DFT results

| Crystal | Space group | Case | Functional | Result |
|---|---|---|---|---|
| SnGeO4 | Pmn21 | +1.12% shear strain between [001] and [100] | PBE | mean nearest-neighbor separation 1.961 angstrom; shortest Sn–X distance (X in the first shell) 2.041 angstrom; d_max from Sn to its first coordination shell 2.108 angstrom |
| Mn₃S₂Te | P3m1, No. 156 | on the lattice of Cd3S2Te | PBE | mean nearest-neighbor separation 2.581 angstrom; Mn-site bond length averaged over the 4 nearest neighbours 2.673 angstrom |